Simulation summary

Formula	Space group	Theory	Result
SrPtSi	P2$_{1}$3, cubic	DFT-r2SCAN	majority-minus-minority spin polarisation of the current 0.00 %; minimum plasma frequency over all directions 2.78 eV; largest principal plasma frequency 2.78 eV; ρλ figure of merit 40.0 10⁻¹⁶ Ω m²; resistivity times electron mean free path along the axis where the product is smallest 40.0 10⁻¹⁶ Ω m²; (ρλ)_max (worst axis) 40.0 10⁻¹⁶ Ω m²
SrCa$_{2}$Rh	Pnma, orthorhombic	DFT-r2SCAN	majority-minus-minority spin polarisation of the current 0.00 %; minimum plasma frequency over all directions 1.95 eV; largest principal plasma frequency 2.95 eV; ρλ figure of merit 30.7 10⁻¹⁶ Ω m²; resistivity times electron mean free path along the axis where the product is smallest 22.0 10⁻¹⁶ Ω m²; (ρλ)_max (worst axis) 46.2 10⁻¹⁶ Ω m²
Zr$_{4}$CuP	P4/mcc, tetragonal	DFT-r2SCAN	majority-minus-minority spin polarisation of the current 0.00 %; minimum plasma frequency over all directions 2.55 eV; largest principal plasma frequency 3.74 eV; ρλ figure of merit 18.0 10⁻¹⁶ Ω m²; resistivity times electron mean free path along the axis where the product is smallest 13.1 10⁻¹⁶ Ω m²; (ρλ)_max (worst axis) 22.1 10⁻¹⁶ Ω m²
PtGe$_{2}$	Pnnm, orthorhombic	DFT-r2SCAN	majority-minus-minority spin polarisation of the current 0.00 %; minimum plasma frequency over all directions 3.90 eV; largest principal plasma frequency 5.00 eV; ρλ figure of merit 17.1 10⁻¹⁶ Ω m²; resistivity times electron mean free path along the axis where the product is smallest 14.0 10⁻¹⁶ Ω m²; (ρλ)_max (worst axis) 19.9 10⁻¹⁶ Ω m²
Hf$_{2}$Al$_{4}$C$_{5}$	R$\bar{3}$m, rhombohedral	DFT-r2SCAN	majority-minus-minority spin polarisation of the current 0.00 %; minimum plasma frequency over all directions 1.05 eV; largest principal plasma frequency 2.76 eV; ρλ figure of merit 41.2 10⁻¹⁶ Ω m²; resistivity times electron mean free path along the axis where the product is smallest 31.2 10⁻¹⁶ Ω m²; (ρλ)_max (worst axis) 115.4 10⁻¹⁶ Ω m²
TiAl$_{4}$C$_{4}$	P$\bar{3}$m1, trigonal	DFT-r2SCAN	majority-minus-minority spin polarisation of the current 0.00 %; minimum plasma frequency over all directions 1.23 eV; largest principal plasma frequency 1.66 eV; ρλ figure of merit 55.6 10⁻¹⁶ Ω m²; resistivity times electron mean free path along the axis where the product is smallest 49.2 10⁻¹⁶ Ω m²; (ρλ)_max (worst axis) 75.4 10⁻¹⁶ Ω m²
ZrBe$_{2}$	P6/mmm, hexagonal	DFT-r2SCAN	majority-minus-minority spin polarisation of the current 0.00 %; minimum plasma frequency over all directions 4.42 eV; largest principal plasma frequency 5.90 eV; ρλ figure of merit 9.7 10⁻¹⁶ Ω m²; resistivity times electron mean free path along the axis where the product is smallest 6.8 10⁻¹⁶ Ω m²; (ρλ)_max (worst axis) 12.4 10⁻¹⁶ Ω m²
Y$_{2}$Pd$_{2}$In	P4/mbm, tetragonal	DFT-r2SCAN	majority-minus-minority spin polarisation of the current 0.00 %; minimum plasma frequency over all directions 3.15 eV; largest principal plasma frequency 4.30 eV; ρλ figure of merit 19.5 10⁻¹⁶ Ω m²; resistivity times electron mean free path along the axis where the product is smallest 14.8 10⁻¹⁶ Ω m²; (ρλ)_max (worst axis) 23.1 10⁻¹⁶ Ω m²
Hf$_{5}$N$_{2}$	C2/c, monoclinic	DFT-r2SCAN	majority-minus-minority spin polarisation of the current 0.00 %; minimum plasma frequency over all directions 2.12 eV; largest principal plasma frequency 2.35 eV; ρλ figure of merit 25.0 10⁻¹⁶ Ω m²; resistivity times electron mean free path along the axis where the product is smallest 22.1 10⁻¹⁶ Ω m²; (ρλ)_max (worst axis) 27.3 10⁻¹⁶ Ω m²
HfTe3	P21/m	r²SCAN+rVV10	majority-minus-minority spin polarisation of the current 0.00 %; rms Fermi velocity 6.90 10⁵ m/s; minimum plasma frequency over all directions 0.79 eV; ρλ figure of merit 30.1 10⁻¹⁶ Ω m²; resistivity times electron mean free path along the axis where the product is smallest 13.7 10⁻¹⁶ Ω m²; (ρλ)_max (worst axis) 320.5 10⁻¹⁶ Ω m²
SrGaGe	P6$_{3}$/mmc, hexagonal	r²SCAN+rVV10	majority-minus-minority spin polarisation of the current 0.00 %; rms Fermi velocity 4.75 10⁵ m/s; minimum plasma frequency over all directions 2.42 eV; ρλ figure of merit 30.5 10⁻¹⁶ Ω m²; resistivity times electron mean free path along the axis where the product is smallest 22.8 10⁻¹⁶ Ω m²; (ρλ)_max (worst axis) 36.8 10⁻¹⁶ Ω m²
Ba$_{2}$NbS$_{4}$	I4/mmm, tetragonal	DFT-r2SCAN	majority-minus-minority spin polarisation of the current 0.00 %; minimum plasma frequency over all directions 0.14 eV; largest principal plasma frequency 2.99 eV; ρλ figure of merit 41.9 10⁻¹⁶ Ω m²; resistivity times electron mean free path along the axis where the product is smallest 28.0 10⁻¹⁶ Ω m²; rms Fermi velocity 4.66 10⁵ m/s
Sc$_{2}$ZrAg	P4/mmm, tetragonal	DFT-r2SCAN	majority-minus-minority spin polarisation of the current 0.00 %; minimum plasma frequency over all directions 3.36 eV; largest principal plasma frequency 4.23 eV; ρλ figure of merit 11.9 10⁻¹⁶ Ω m²; resistivity times electron mean free path along the axis where the product is smallest 10.6 10⁻¹⁶ Ω m²; (ρλ)_max (worst axis) 16.0 10⁻¹⁶ Ω m²
Ta$_{2}$V$_{3}$Si	P6$_{3}$/mmc, hexagonal	DFT-r2SCAN	majority-minus-minority spin polarisation of the current 0.00 %; minimum plasma frequency over all directions 3.12 eV; largest principal plasma frequency 4.02 eV; ρλ figure of merit 12.3 10⁻¹⁶ Ω m²; resistivity times electron mean free path along the axis where the product is smallest 9.3 10⁻¹⁶ Ω m²; (ρλ)_max (worst axis) 14.8 10⁻¹⁶ Ω m²
WSi	P2$_{1}$3, cubic	DFT-r2SCAN	majority-minus-minority spin polarisation of the current 0.00 %; minimum plasma frequency over all directions 4.11 eV; largest principal plasma frequency 4.11 eV; ρλ figure of merit 12.6 10⁻¹⁶ Ω m²; resistivity times electron mean free path along the axis where the product is smallest 12.6 10⁻¹⁶ Ω m²; (ρλ)_max (worst axis) 12.6 10⁻¹⁶ Ω m²
La$_{2}$Rh$_{3}$Bi$_{2}$	I2$_{1}$3, cubic	r²SCAN+rVV10	majority-minus-minority spin polarisation of the current 0.00 %; rms Fermi velocity 2.31 10⁵ m/s; minimum plasma frequency over all directions 1.50 eV; ρλ figure of merit 56.9 10⁻¹⁶ Ω m²; resistivity times electron mean free path along the axis where the product is smallest 56.9 10⁻¹⁶ Ω m²; (ρλ)_max (worst axis) 56.9 10⁻¹⁶ Ω m²